{"compound": "cluster of 5 aluminum atoms on the otherwise adsorbate-free (110) face of rutile TiO2", "system": "most stable 3D or vertical isomer", "method": "r2SCAN+rVV10", "remark": "the lowest form lies wholly beneath the top layer; depends on the slab's thickness", "shortest Al-Al distance within the cluster [Å]": 2.72, "shortest distance to a surface O atom [Å]": 1.81, "net Bader charge on the cluster [e]": 6.90, "net Hirshfeld spin moment on the cluster [μB]": 0.6, "adhesion energy against the free cluster frozen in this shape (positive if bound) [eV]": 11.14}